Sc4Bi3Se (Cmmm) by the Boltzmann equation for a metal (r2SCAN, scaled by Ziman's formula, with PBEsol's spin-orbit correction) -> phonon-limited resistivity at 77 K by Ziman's formula 5.72 μΩ cm
Os2NbGa (Fm-3m) by the Boltzmann equation for a metal (r2SCAN, scaled by Ziman's formula, with PBEsol's spin-orbit correction) -> phonon-limited resistivity at 77 K by Ziman's formula 4.84 μΩ cm
Hf2AlC MAX phase (P63/mmc) by the Boltzmann equation for a metal (r2SCAN, scaled by Ziman's formula, with PBEsol's spin-orbit correction) -> phonon-limited resistivity at 77 K by Ziman's formula 2.24 μΩ cm
hexagonal WC (P-6m2) by the Boltzmann equation for a metal (r2SCAN, scaled by Ziman's formula, with PBEsol's spin-orbit correction) -> phonon-limited resistivity at 77 K by Ziman's formula 0.96 μΩ cm
Hf2NbC3 (P-3m1) by the Boltzmann equation for a metal (r2SCAN, scaled by Ziman's formula, with PBEsol's spin-orbit correction) -> phonon-limited resistivity at 77 K by Ziman's formula 2.83 μΩ cm
Th2NiSi3 (P-6m2) by the Boltzmann equation for a metal (r2SCAN, scaled by Ziman's formula, with PBEsol's spin-orbit correction) -> phonon-limited resistivity at 77 K by Ziman's formula 2.89 μΩ cm
Sc5GeTe5 (C2/m) by the Boltzmann equation for a metal (r2SCAN, scaled by Ziman's formula, with PBEsol's spin-orbit correction) -> phonon-limited resistivity at 77 K by Ziman's formula 5.57 μΩ cm
HfTa2N (P4/nmm) by the Boltzmann equation for a metal (r2SCAN, scaled by Ziman's formula, with PBEsol's spin-orbit correction) -> phonon-limited resistivity at 77 K by Ziman's formula 6.59 μΩ cm
Sc3Sb2Te (I4/mmm) by the Boltzmann equation for a metal (r2SCAN, scaled by Ziman's formula, with PBEsol's spin-orbit correction) -> phonon-limited resistivity at 77 K by Ziman's formula 3.36 μΩ cm
CaGaSn (P63/mmc) by the Boltzmann equation for a metal (r2SCAN, scaled by Ziman's formula, with PBEsol's spin-orbit correction) -> phonon-limited resistivity at 77 K by Ziman's formula 8.48 μΩ cm
Hf3NiN (Cmcm) by the Boltzmann equation for a metal (r2SCAN, scaled by Ziman's formula, with PBEsol's spin-orbit correction) -> phonon-limited resistivity at 77 K by Ziman's formula 5.35 μΩ cm
TaV2C2 (R-3m) by the Boltzmann equation for a metal (r2SCAN, scaled by Ziman's formula, with PBEsol's spin-orbit correction) -> phonon-limited resistivity at 77 K by Ziman's formula 1.32 μΩ cm
Ta2N (P-3m1), spin-orbit: if heavy by the Boltzmann equation for a metal (r2SCAN, scaled by Ziman's formula, with PBEsol's spin-orbit correction) -> phonon-limited resistivity at 77 K by Ziman's formula 2.87 μΩ cm
Ta2V3Mn (R-3m) by the Boltzmann equation for a metal (r2SCAN, scaled by Ziman's formula, with PBEsol's spin-orbit correction) -> phonon-limited resistivity at 77 K by Ziman's formula 1.28 μΩ cm
W2C (Pbcn) by the Boltzmann equation for a metal (r2SCAN, scaled by Ziman's formula, with PBEsol's spin-orbit correction) -> phonon-limited resistivity at 77 K by Ziman's formula 7.47 μΩ cm
AgSb3 (R-3m) by the Boltzmann equation for a metal (r2SCAN, scaled by Ziman's formula, with PBEsol's spin-orbit correction) -> phonon-limited resistivity at 77 K by Ziman's formula 5.52 μΩ cm
Sc2TaC2 (C2/c) by the Boltzmann equation for a metal (r2SCAN, scaled by Ziman's formula, with PBEsol's spin-orbit correction) -> phonon-limited resistivity at 77 K by Ziman's formula 2.16 μΩ cm
Ta2Se (P4/nmm) by the Boltzmann equation for a metal (r2SCAN, scaled by Ziman's formula, with PBEsol's spin-orbit correction) -> phonon-limited resistivity at 77 K by Ziman's formula 36.57 μΩ cm
LiAu3 (Pm-3m) by the Boltzmann equation for a metal (r2SCAN, scaled by Ziman's formula, with PBEsol's spin-orbit correction) -> phonon-limited resistivity at 77 K by Ziman's formula 2.01 μΩ cm
Y3Bi2Te (I4/mmm) by the Boltzmann equation for a metal (r2SCAN, scaled by Ziman's formula, with PBEsol's spin-orbit correction) -> phonon-limited resistivity at 77 K by Ziman's formula 5.23 μΩ cm
Hf2Si (I4/mcm) by the Boltzmann equation for a metal (r2SCAN, scaled by Ziman's formula, with PBEsol's spin-orbit correction) -> phonon-limited resistivity at 77 K by Ziman's formula 3.81 μΩ cm
Pt7Sn (Fm-3m) by the Boltzmann equation for a metal (r2SCAN, scaled by Ziman's formula, with PBEsol's spin-orbit correction) -> phonon-limited resistivity at 77 K by Ziman's formula 6.88 μΩ cm
Os2Al3 (I4/mmm) by the Boltzmann equation for a metal (r2SCAN, scaled by Ziman's formula, with PBEsol's spin-orbit correction) -> phonon-limited resistivity at 77 K by Ziman's formula 3.03 μΩ cm
WMo (Fd-3m) by the Boltzmann equation for a metal (r2SCAN, scaled by Ziman's formula, with PBEsol's spin-orbit correction) -> phonon-limited resistivity at 77 K by Ziman's formula 0.81 μΩ cm
Y3As2Te (P-3m1) by the Boltzmann equation for a metal (r2SCAN, scaled by Ziman's formula, with PBEsol's spin-orbit correction) -> phonon-limited resistivity at 77 K by Ziman's formula 3.02 μΩ cm
La3BiO (Pm-3m) by the Boltzmann equation for a metal (r2SCAN, scaled by Ziman's formula, with PBEsol's spin-orbit correction) -> phonon-limited resistivity at 77 K by Ziman's formula 13.90 μΩ cm
Sc4GeTe3 (C2/m), spin-orbit: if heavy by the Boltzmann equation for a metal (r2SCAN, scaled by Ziman's formula, with PBEsol's spin-orbit correction) -> phonon-limited resistivity at 77 K by Ziman's formula 5.53 μΩ cm
WAl (P4/nmm) by the Boltzmann equation for a metal (r2SCAN, scaled by Ziman's formula, with PBEsol's spin-orbit correction) -> phonon-limited resistivity at 77 K by Ziman's formula 2.21 μΩ cm
ScIr3B (Pm-3m) by the Boltzmann equation for a metal (r2SCAN, scaled by Ziman's formula, with PBEsol's spin-orbit correction) -> phonon-limited resistivity at 77 K by Ziman's formula 6.16 μΩ cm
Sc3Hf2N4 (C2/m), spin-orbit: if heavy by the Boltzmann equation for a metal (r2SCAN, scaled by Ziman's formula, with PBEsol's spin-orbit correction) -> phonon-limited resistivity at 77 K by Ziman's formula 2.06 μΩ cm
FeB-type HfSi (Pnma) by the Boltzmann equation for a metal (r2SCAN, scaled by Ziman's formula, with PBEsol's spin-orbit correction) -> phonon-limited resistivity at 77 K by Ziman's formula 3.19 μΩ cm
TaGe2 (P6222) by the Boltzmann equation for a metal (r2SCAN, scaled by Ziman's formula, with PBEsol's spin-orbit correction) -> phonon-limited resistivity at 77 K by Ziman's formula 6.86 μΩ cm